Simulation summary

Formula & Space group & Case & Theory & Result \\
\hline
Mn9Si2Ge & P-3m1 & - & vdW-DF-C09 & magnetic moment per atom 1.49 μB per atom \\
WNiRu3 & Cm & - & PET-OMat-S (machine-learned potential) & G_Hill 125.7 GPa; VRH Young's modulus 326.5 GPa; Γ-point frequency of the computational cell's topmost phonon branch 215.7 1/cm; enthalpy of mixing ΔH_mix from the I4/m end members WNi4 and WRu4 27.93 meV atom⁻¹; ν_VRH 0.298; longitudinal wave velocity of the polycrystalline aggregate 5.756 km s⁻¹ \\
CaFAt & P4/nmm & 2D form, 2L & rVV10 & cleaving energy 0.32 J m-2 \\
body-centered cubic molybdenum & - & Zr at a substitutional site (Zr_Mo), 1/32 substitution & LDA & electronic density of states near the Fermi level (within about 0.4 eV) 0.632 states/eV per atom \\